DFT results

tetragonal TaAl [I4_1/amd] by PET-MAD-S 1.6 (machine-learned potential) → formation energy per atom -0.3 eV per atom [experiment: TaAl (phase not stated): formation enthalpy -19.2 kcal/mol, or -0.416 eV/atom (298 K)]
triclinic BeCu2SnSeS3 [P1] by PBEsol+D3(BJ) → average electron effective mass 0.12 m_0
hexagonal Ti2PtPdGa2 [P-6m2] by WC → electronic DOS in a window of about ±0.2 eV centered on the Fermi energy 0.632 states/eV per atom
tetragonal MgPt2Ga [P4/mmm] by TM → formation energy per atom -0.8 eV per atom